Simulation summary

Crystal & System & Theory & Remark & Result \\
\hline
6-atom Pd nanocluster on the (101) face of α-cristobalite SiO$_{2}$ carrying 2.4 Me3SiO groups/nm² and 2.4 OH groups/nm² & lowest-energy structure found, unreacted with the surface & r2SCAN+rVV10 & this method missed its lab check; may include a change of the surface itself; an atom lies within the surface; this method wrongly makes the bulk metal magnetic & energy per atom relative to the bulk metal 1.83 eV \\
a 3-atom Al cluster on β-Si3N4(10-10) with 4.5 NH2 and 4.5 NH per nm² & lowest form found, unreacted with the surface & rev-vdW-DF2 & the same calculation in r2SCAN+rVV10 missed its lab check; the flat form isn't level & energy per atom relative to the bulk metal 1.30 eV; binding energy per atom against free atoms (positive if bound) 2.05 eV \\